Simulation summary

According to HSE06, HfNbPdTi [P4mm, tetragonal] (remark: doubtful: it includes the strain energy of another functional's geometry) has an enthalpy of formation of -0.4 eV per atom. According to HSE06+D3(BJ), a sheet of Hf2VS3Se3 [Cm] (1 layer) (remark: doubtful: it includes the strain energy of another functional's geometry) has an enthalpy of formation of -1.3 eV per atom.